Calculated properties

WC gives Sn3CoMn2 (Cmmm) (remark: doubtful: the result may owe much to the strain of another method's geometry) a net spin moment of 0.95 μB per atom.
r2SCAN meta-GGA predicts that GdCoSi (P4/nmm) has a net spin moment of 2.52 μB per atom.
TPSSh gives BeAg2TiS4 (I-42m) (-3% uniaxial strain along [100], other dimensions held) a computed E_g (direct) of 1.925 eV, an elastic strain energy of 5.204 meV/atom and a longitudinal stress in uniaxial tension (+) or compression (−) of -2.563 GPa.
WC gives BaPbSe2 (R-3m) (remark: doubtful: it includes the strain energy of another functional's geometry) a heat of formation of -1.27 eV/atom.
OFR2 gives V2Ti2CN3 (Imm2) (remark: doubtful: it includes the strain energy of another functional's geometry) a heat of formation of -1.42 eV/atom.
SevenNet-l3i5 (machine-learned potential) gives IrAg2Cu3 (P2/m) a lowest Γ-point phonon frequency excluding acoustic modes (imaginary reported as negative) of 41.94 cm^-1.
r2SCAN meta-GGA predicts that red copper oxide (Cmcm) has a structural energy difference relative to the Pn-3m form of 92.91 meV/atom.
GGA-PBEsol predicts that FeCo2Si (Fm-3m) (ε_biax = +0.75% in the (001) plane) has a lowest Γ-point phonon frequency excluding acoustic modes (imaginary reported as negative) of 221.5 cm^-1.
PET-OMAD-S (machine-learned potential) gives AlCdSbTe (R3m) a heat of formation of -0.24 eV/atom.
GGA-PBEsol predicts that Y3Sb2Se (P-3m1) has a ρ(300 K) of 29.2 uOhm cm.
HSE06 hybrid DFT gives Zn3MgHg2S4Se2 (Pm) a density of 5.372 g/cc, a mean nearest-neighbour distance of 2.433 Å, a lattice constant a of 6.976 Å, a unit-cell parameter b of 4.023 Å, a lattice parameter c of 10.27 Å and a β angle of the conventional unit cell of 103.1 degrees.
GGA-PBEsol gives Ba4N2Se (Cmcm) (remark: without LO-TO splitting) a highest optical phonon frequency at Γ of 409 cm^-1.
GGA-PBEsol gives Al2Ni2Ba (C2/m) a lowest Γ-point phonon frequency excluding acoustic modes (imaginary reported as negative) of 28.89 cm^-1.
GGA-PBEsol predicts that AgKSbCl6 (C2) (remark: without LO-TO splitting) has a highest optical phonon frequency at Γ of 260 cm^-1.
PBEsol+D3 gives elemental fluorine (Fmmm) (at p = 3 GPa) a lowest Γ-point phonon frequency excluding acoustic modes (imaginary reported as negative) of -70.15 cm^-1.
r2SCAN meta-GGA predicts that Li2Cu (I4/mmm) has a lowest Γ-point phonon frequency excluding acoustic modes (imaginary reported as negative) of 216.0 cm^-1, a phonon contribution to the basal-plane electrical resistivity at 300 K of 7.959 uOhm cm, a c-axis electron-phonon resistivity at 300 K of 15.41 uOhm cm, an EPC constant λ of 0.481 and an electronic MFP λ_e (T = 300 K) of 9.709 nm.
BLYP gives AlCuLaSi2 (I4mm) a heat of formation of -0.35 eV/atom.
TASK gives AlMgNS (P4/mmm) a computed E_g (direct) of 1.790 eV.
r2SCAN meta-GGA predicts that bismuth scandium oxide (R3c) has a modulus of rigidity (Hill average) of 44.50 GPa, a Hill Young's modulus E_H of 115.4 GPa, a C11 of 193.4 GPa, a C12 of 98.89 GPa, a C13 of 41.99 GPa and a C33 of 134.2 GPa.
GGA-PBEsol gives Ga6As5Sb (P-4m2) (remark: doubtful) a κ_ph ∥ c at 300 K of 15.54 W m-1 K-1.
PET-OMAD-S (machine-learned potential) predicts that In3Ga2P4Sb (Cm) has a volume per atom of 24.8 Å³ per atom.
GGA-PBEsol gives Sc3Ge (Pm-3m) a heat of formation of -0.44 eV/atom.
MACE-MPA-0 (machine-learned potential) gives HgPb6Te7 (I4/mmm) a modulus of rigidity (Hill average) of 17.17 GPa, a Hill Young's modulus E_H of 44.76 GPa, a C11 of 61.42 GPa, a C12 of 36.20 GPa, a C13 of 21.07 GPa and a C33 of 63.27 GPa.
GGA-PBEsol gives ordered Sc0.125In0.75Ga0.125N (P3m1) (remark: doubtful: the gap is so narrow that the bands may be inverted) a hole conductivity effective mass (directional harmonic mean) of 0.189 mₑ.
GGA-PBEsol predicts that ScCa2O3 (Immm) has a ρ(300 K) of 21.8 uOhm cm.
M06-SX predicts that Bi2Te3-type indium sesquitelluride (+4.5% [11-20] uniaxial strain) has a computed electronic band gap of 0.00 eV. Measurements on unstrained In2Te3 (F-43m) find a band gap of 1.0 eV (298 K).
GGA-PBEsol predicts that MgHgO2 (R-3m) (at 8 GPa) has a lowest Γ-point phonon frequency excluding acoustic modes (imaginary reported as negative) of 124.9 cm^-1.
HSE06 hybrid DFT predicts that Al2CuAgTe4 (I-42m) has a computed E_g (direct) of 1.474 eV and a hole conductivity effective mass (directional harmonic mean) of 0.296 mₑ.
AM05 gives ordered Ba0.25Sr0.5Ca0.25Se (P2/m) (-3% strain along [100], no Poisson relaxation) a computed electronic band gap of 1.85 eV.
r2SCAN meta-GGA predicts that Rb2IBrF2 (Cmcm) has a heat of formation of -2.02 eV/atom.
GGA-PBEsol predicts that Al2IrV (P4/mmm) has a heat of formation of -0.47 eV/atom.
HSE06 hybrid DFT predicts that rubidium(I) oxide (P-3m1) (remark: doubtful: it includes the strain energy of another functional's geometry) has a heat of formation of -0.86 eV/atom. In experiments on Rb2O (antifluorite, Fm-3m), the formation enthalpy is -330 kJ/mol (298 K).